Computed values

Within PBE0-D3(BJ)//ωB97X-D3(BJ), the reaction ZrH$_{4}$(g) + e⁻ → ZrH$_{3}$⁺(g) + H(g) + 2e⁻ (remark: not checked against measurements) is found to have a thermochemical threshold energy at 0 K of 10.39 eV. Within PBE0-D3(BJ)//ωB97X-D3(BJ), the gas-phase dissociative ionization e⁻ + SiEtCl → SiCl⁺ + C2H5 + 2 e⁻ (remark: not checked against measurements) is found to have a thermochemical threshold energy at 0 K of 10.29 eV. the reaction RuF(CO)$_{2}$(g) + e⁻ → RuF(CO)(g) + CO⁺(g) + 2e⁻ was studied in r²SCAN-D4//ωB97X-D3(BJ) (remark: not checked against measurements), where its thermochemical threshold energy at 0 K equals 16.48 eV. Within ωB97M-V//ωB97X-D3(BJ), the gas-phase dissociative electron attachment e⁻ + AlH2Ph → AlHPh + H⁻ (remark: not checked against measurements) is found to have a thermochemical threshold energy at 0 K of 2.94 eV. Within PBE0-D3(BJ)//ωB97X-D3(BJ), the gas-phase dissociative electron attachment e⁻ + MoCp2Br2 → MoCp2Br + Br⁻ (remark: not checked against measurements) is found to have a thermochemical threshold energy at 0 K of -0.88 eV. the gas-phase dissociative ionization e⁻ + SiHFBr2 → SiFBr2 + H⁺ + 2 e⁻ was studied in CCSD(T)//ωB97X-D3(BJ) (remark: not checked against measurements), where its thermochemical threshold energy at 0 K equals 17.53 eV. the gas-phase dissociative electron attachment e⁻ + CF3CHFCF3 → i-C3F7⁻ + H (parent molecule: 1,1,1,2,3,3,3-heptafluoropropane) was studied in B2GP-PLYP-D3(BJ)//ωB97X-D3(BJ) (remark: not checked against measurements), where its thermochemical threshold energy at 0 K equals 1.77 eV. Within B2GP-PLYP-D3(BJ)//ωB97X-D3(BJ), the S⁺ + Cl + 2e⁻ channel of gas-phase SCl electron ionization (remark: not checked against measurements) is found to have a thermochemical threshold energy at 0 K of 13.05 eV. Within PBE0-D3(BJ)//ωB97X-D3(BJ), the gas-phase dissociative ionization e⁻ + In(NHMe)3 → In(NHMe)2 + NHMe⁺ (rearranged) + 2 e⁻ (remark: not checked against measurements) is found to have a thermochemical threshold energy at 0 K of 8.58 eV. the electron-induced dipolar dissociation of gaseous GeClI into I⁻ and GeCl⁺ was studied in r²SCAN-D4//ωB97X-D3(BJ) (remark: not checked against measurements), where its thermochemical threshold energy at 0 K equals 7.31 eV. Within CCSD(T)//ωB97X-D3(BJ), the gas-phase dissociative electron attachment e⁻ + SnF3(OH) → SnF3 + OH⁻ (remark: not checked against measurements) is found to have a thermochemical threshold energy at 0 K of 2.00 eV. the ZrClI⁻ + Cl dissociation channel of electron attachment to an isolated ZrCl$_{2}$I molecule was studied in ωB97M-V//ωB97X-D3(BJ) (remark: not checked against measurements; a ground state's spin is unsure), where its thermochemical threshold energy at 0 K equals 3.58 eV. the gas-phase dissociative electron attachment e⁻ + Zn(NEt2)2 → Zn(NEt2) + NEt2⁻ was studied in ωB97M-V//ωB97X-D3(BJ) (remark: not checked against measurements), where its thermochemical threshold energy at 0 K equals 2.49 eV. Within B2GP-PLYP-D3(BJ)//ωB97X-D3(BJ), the gas-phase dissociative ionization e⁻ + CaMe2 → CaMe + CH3⁺ + 2 e⁻ (remark: not checked against measurements) is found to have a thermochemical threshold energy at 0 K of 11.79 eV. Within ωB97M-V//ωB97X-D3(BJ), the NI$_{2}$ + I⁺ + 2e⁻ channel in the electron ionization of gas-phase NI$_{3}$ (remark: not checked against measurements) is found to have a thermochemical threshold energy at 0 K of 11.27 eV. Within CCSD(T)//ωB97X-D3(BJ), the electron-induced dipolar dissociation of gaseous OsOF into F⁻ and OsO⁺ (remark: not checked against measurements; some of this molecule's thresholds have a large triples correction; a ground state's spin is unsure) is found to have a thermochemical threshold energy at 0 K of 10.89 eV. Within r²SCAN-D4//ωB97X-D3(BJ), the TaH$_{3}$⁻ + H dissociation channel of electron attachment to an isolated TaH$_{4}$ molecule (remark: not checked against measurements) is found to have a thermochemical threshold energy at 0 K of 1.97 eV. the gas-phase dissociative electron attachment e⁻ + ZrCl3(NEtMe) → ZrCl2(NEtMe)⁻ + Cl was studied in ωB97M-V//ωB97X-D3(BJ) (remark: not checked against measurements), where its thermochemical threshold energy at 0 K equals 4.20 eV. the gas-phase dissociative ionization e⁻ + Se(OH)(OiPr) → Se(OiPr)⁺ + OH + 2 e⁻ was studied in CCSD(T)//ωB97X-D3(BJ) (remark: not checked against measurements), where its thermochemical threshold energy at 0 K equals 11.30 eV. the gas-phase ion-pair formation e⁻ + ZnF(acac) → ZnF⁻ + acac⁺ (rearranged) + e⁻ (acac: acetylacetonato) was studied in B2GP-PLYP-D3(BJ)//ωB97X-D3(BJ) (remark: not checked against measurements), where its thermochemical threshold energy at 0 K equals 10.60 eV. the gas-phase ion-pair formation e⁻ + IrO4 → IrO3⁺ + O⁻ + e⁻ was studied in ωB97M-V//ωB97X-D3(BJ) (remark: not checked against measurements), where its thermochemical threshold energy at 0 K equals 11.17 eV. the gas-phase dissociative electron attachment e⁻ + Hdmpd → (CH3)2CCHCCH2⁻ + CH3 (parent molecule: 2,4-dimethyl-1,3-pentadiene) was studied in ωB97M-V//ωB97X-D3(BJ) (remark: not checked against measurements), where its thermochemical threshold energy at 0 K equals 3.13 eV. Within r²SCAN-D4//ωB97X-D3(BJ), the gas-phase dissociative electron attachment e⁻ + GeMe3(OtBu) → GeMe2(OtBu) + CH3⁻ (remark: not checked against measurements) is found to have a thermochemical threshold energy at 0 K of 3.20 eV. the gas-phase dissociative electron attachment e⁻ + Ru(EtCp)(CO)2 → Ru(EtCp)(CO)⁻ + CO was studied in B2GP-PLYP-D3(BJ)//ωB97X-D3(BJ) (remark: not checked against measurements), where its thermochemical threshold energy at 0 K equals 1.14 eV.